DFT results

Crystal; Symmetry; Case; Method; Remark; Result
bare Ru(0001); -; "C atom (bonded to H, N and 2 C; C-N 1.48 Å, C-C 1.52 to 1.53 Å) of intact adsorbed SiH3(NiPr2), coverage 0.99 per nm²"; r2SCAN ΔSCF on r2SCAN+rVV10 geometries; "its lab check passed, but had no case like this; at best metastable, as a reacted form is lower"; E_B(C 1s) (E_F = 0, calibrated to one experimental line) 285.40 eV
reaction Cu(iPr-amd)* + H* → Cu* + HiPr-amd* on Cu(111); -; HiPr-amd: N,N'-diisopropylacetamidine, iPr-amd: N,N'-diisopropylacetamidinate; rev-vdW-DF2; "this method missed its lab check; the saddle is only one stage's, and another may be higher; DFT didn't follow the whole path"; activation barrier from reactants adsorbed at infinite separation 0.77 eV
an isolated pair of neutral Be and K atoms; -; lowest electronic state found, head-on collision, by centre-of-mass energy; scalar-relativistic CCSD(T); not checked against measurements; "r_min(E = 1000 eV) 0.2764 angstrom; r_min(E = 3000 eV) 0.1518 angstrom"
*Si2Cl6 → *SiCl2SiCl3 + *Cl on CoSi2(111) (Si-terminated); -; -; harmonic transition-state theory on RPBE//rev-vdW-DF2; the reactant is unbound in this method, so this means little; "log10 k_f(200 °C) in s⁻¹ -1.6; log10 k_f(300 °C) in s⁻¹ 0.9; log10 k_f(400 °C) in s⁻¹ 2.6"
Si; Fd-3m, No. 227; N dopant on the Si lattice site at the Shockley partial with 30° between its line and Burgers vector, Burgers vector 1/6⟨112⟩, line along ⟨110⟩, glide plane (111), core structure: glide set, with its core atoms paired along the line, one defect per 15.4 Å of line; r2SCAN; this method missed its lab check; "dislocation binding energy of the defect with charge 0, positive if attractive 1.27 eV; dislocation binding energy of the defect with charge +1, positive if attractive 1.25 eV"
polar orthorhombic (Pca21) Hf0.5Zr0.5O2; -; (001) film at -3% biaxial strain, one quasi-random Hf16Zr16O64 cell, uniform polarization reversal with the polar and spacer layers swapping roles; r2SCAN+rVV10; -; "average volume per cation in the transition-state structure 32.16 Å³; calculated band gap (at the transition state) 4.77 eV"
wurtzite-structure AlN with 8.33% of its cation sites occupied by Gd; -; film orientation (0001), -1% biaxial strain, Al44Gd4N48 simulation cell, one quasi-random structure; PBEsol; not checked against measurements; longitudinal sound velocity v_33^D 9.44 km s⁻¹
an O vacancy near the interface of amorphous HfO2 on amorphous In3GaZn2O8; -; 2.0 Å into the amorphous HfO2 from interface 1, total charge +2, reaction: H in the O vacancy + H on a nearby anion → the vacancy + H2; r2SCAN + harmonic transition-state theory; "one path at one site in one model; only H's modes are counted; no tunnelling; not checked against measurements"; "forward H/D kinetic isotope effect at 125 °C 1.5; forward H/D kinetic isotope effect at 400 °C 1.3; deuterium kinetic isotope effect (k_H/k_D) for the backward reaction at 125 °C 1.4; deuterium kinetic isotope effect (k_H/k_D) for the backward reaction at 400 °C 1.3"
reaction Cu(dmap)2* → Cu(dmap)* + dmap* on Al-terminated θ-CuAl2(001) precovered with 1.6 dmap per nm²; -; 1.83 nm² cell, dmap: 1-dimethylamino-2-propoxide; harmonic transition-state theory on rev-vdW-DF2; "this method missed its lab check on clean surfaces' barriers; the layer rearranges into a higher form than its reference, and a lower one may exist; the surface itself rearranges; the barrier may be far too high, as the top wasn't joined to the reactant; no saddle, as the path falls straight to the products; may be too fast, as any rise to the separated fragments isn't counted"; "log10 k_f(200 °C) in s⁻¹ 4.3; log10 k_f(300 °C) in s⁻¹ 5.6; log10 k_f(400 °C) in s⁻¹ 6.6"
diamond-cubic Ge; Fd-3m; O on Ge's site, net spin 1 μB at charge -1 and 0 μB at charge -2; HSE06; it has rearranged away from the named sites; "(2−/−) charge transition level above the VBM 0.59 eV; (2−/−) charge transition level below the CBM 0.20 eV"
an O vacancy near the interface of monoclinic HfO2(001) on amorphous SiO2; -; 2.5 Å into the monoclinic HfO2 from interface 1, at a site bonded to 4 Hf; HSE06; "one site in one model; this method missed its lab check"; "ε(+2/0) − E_VBM (monoclinic HfO2) 3.53 eV; depth of the (+2/0) transition level below the m-HfO2 conduction-band edge 2.15 eV; defect level (+2/0) above E_V of a-SiO2 4.08 eV; trap level (+2/0) below E_C of a-SiO2 3.39 eV; ε(0/-1) − E_VBM (monoclinic HfO2) 5.09 eV; depth of the (0/-1) transition level below the m-HfO2 conduction-band edge 0.59 eV"
wurtzite-structure ZnO with 50% of its cation sites occupied by Be; -; σ = 0, Zn24Be24O48 SQS (one configuration), homogeneous P reversal, wurtzite → h-BN-like → inverted wurtzite; HSE06 on r2SCAN+rVV10 geometries; not checked against measurements; energy barrier to polarisation reversal, ΔE_b 208.9 meV per formula unit